Computed values

When tetragonal PbSnO<sub>2</sub> (P4mm) (+3.6% biaxial strain in the (001) plane, other dimensions held) is calculated with r2SCAN+rVV10, the calculated smallest direct gap is 2.145 eV.